DFT results

AgK5S3 in P-62m, +1.5% (0001) biaxial strain by MACE-MPA-0 (machine-learned potential) -> strain energy 2.588 meV atom⁻¹, half-trace of the in-plane stress tensor (compression negative) 0.791 GPa
Pt4Ge3Si3 in P-6m2, uniaxial strain ∥ [11-20]: +3% by PET-OMAD-S (machine-learned potential) -> strain energy 3.658 meV atom⁻¹, uniaxial stress (tension positive) 2.272 GPa
HfZrS2Se2 in P-3m1, +2% biaxial strain in the (0001) plane by PBE+D3(BJ) -> strain energy 8.081 meV atom⁻¹, half-trace of the in-plane stress tensor (compression negative) 2.796 GPa
wurtzite gallium(III) nitride, uniaxial strain ∥ [11-20]: +1% by vdW-DF-cx -> strain energy 1.002 meV atom⁻¹, uniaxial stress (tension positive) 2.630 GPa
Nb2SrC2 in P2/m, -2% (001) biaxial strain by PET-OMat-S (machine-learned potential) -> strain energy 9.098 meV atom⁻¹, half-trace of the in-plane stress tensor (compression negative) -4.279 GPa
Sn3Si in P3m1, -1% (0001) biaxial strain by PBE+D3 -> strain energy 2.112 meV atom⁻¹, half-trace of the in-plane stress tensor (compression negative) -1.076 GPa
Mg4S2SeTe in P3m1, -4.5% biaxial strain in the (0001) plane by PET-OMat-S (machine-learned potential) -> strain energy 28.51 meV atom⁻¹, half-trace of the in-plane stress tensor (compression negative) -3.999 GPa
rutile titania, uniaxial strain ∥ [001]: -2.4% by PET-OMat-S (machine-learned potential) -> strain energy 7.296 meV atom⁻¹, uniaxial stress (tension positive) -9.303 GPa
GeSiO4 in I-4, -2% (001) biaxial strain by PBEsol -> strain energy 1.737 meV atom⁻¹, half-trace of the in-plane stress tensor (compression negative) -0.723 GPa
pyrochlore lutetium titanate, -1% (001) biaxial strain by MACE-MPA-0 (machine-learned potential) -> strain energy 2.908 meV atom⁻¹, half-trace of the in-plane stress tensor (compression negative) -4.106 GPa
Al4Ga3PAs6 in Cm, +1% (100) biaxial strain by PET-MAD-S 1.6 (machine-learned potential) -> strain energy 2.078 meV atom⁻¹, half-trace of the in-plane stress tensor (compression negative) 1.468 GPa
WTiSi2 in Pmc21, -0.75% uniaxial strain along [010] by PET-OMat-S (machine-learned potential) -> strain energy 0.972 meV atom⁻¹, uniaxial stress (tension positive) -2.775 GPa